First-principles data

| formula | case | theory | minimum Ti-Ir internuclear distance [Å] | net Bader charge of the Ti solute atom [e] | grain boundary expansion relative to the clean boundary, measured along the boundary normal [Å] |
|---|---|---|---|---|---|
| Ti-doped Σ3 (111)[1-10] coherent twin grain boundary of fcc Ir | taking the place of iridium atoms, 1.3 solute atoms per square nanometre | r2SCAN | 2.69 | 1.62 | 0.00 |